DFT results

At the rev-vdW-DF2 level, WMoSe₄ [P-3m1, No. 164] shows a hole eff. mass (directional harmonic avg.) of 1.016 m0.